| formula | case | method | remark | adsorption energy before reaction (negative if bound) [eV] | reaction energy (from the separated reactants to the separated products) [eV] | reaction energy (from the separated reactants to the separated products, at the best site found) [eV] | reaction energy (from the separated reactants to the adsorbed products, before desorption) [eV] | desorption energy of the gaseous product [eV] |
|---|---|---|---|---|---|---|---|---|
| OH-terminated α-cristobalite SiO₂(101) with 4.9 OH nm⁻² as single silanols | reaction O-H* + BEt3 → O-BEt2* + C2H6 (first ligand exchange), slab area 1.63 nm² per cell | rev-vdW-DF2//r²SCAN+rVV10 | not checked against measurements | -0.50 | -1.56 | -1.62 | -1.82 | 0.26 |